First-principles data

- VZr3C4 (space group Pm-3m), same cell size and shape as Zr3TaC4: DFT (PBEsol) mean distance to the nearest neighbour 2.303 Å, mean distance from the V site to its 6 nearest neighbours 2.303 Å